Calculated properties

Within DFT-HSE06, Mo₃VNa₂K₂O₁₂ (P4mm) is found to have a computed VBM–CBM gap of 0.00 eV.

MoScAgO₅ (C2/m) was studied in DFT-r2SCAN, where its heat of formation equals -2.29 eV/atom.

InPbTl₈Te₆ (I4/m) was studied in r2SCAN+rVV10, where its mass density equals 8.90 g/cm³, its cohesive energy of the solid equals 2.84 eV/atom and its density of states at the Fermi energy equals 0.205 per eV per atom.

Heusler compound CrRu₂Si was studied in DFT-r2SCAN, where its mass density equals 9.23 g/cm³, its E_compound − E_competing phases equals -189 meV/atom and its cohesive energy of the solid equals 5.71 eV/atom.

Within derived from r2SCAN and from diffusion Monte Carlo on cohesion (with LDA's fixed nodes), MgB2C2 (Cmce) is found to have a cohesive energy per unit volume from diffusion Monte Carlo of 0.630 eV/Å³.

pyrite-type osmium diselenide was studied in r2SCAN+rVV10, where its incompressibility equals 178 GPa.

Sn₅Zn₃Ir₂ (P3) was studied in DFT-r2SCAN, where its mass density equals 8.98 g/cm³, its E_compound − E_competing phases equals 24 meV/atom, its cohesive energy of the solid equals 3.68 eV/atom and its density of states at the Fermi energy equals 0.28 per eV per atom.

Bi2ZnFeTe5 (P-1) was studied in r2SCAN+rVV10, where its mass density equals 6.87 g/cm³, its E_compound − E_competing phases equals 32 meV/atom and its cohesive energy of the solid equals 2.95 eV/atom.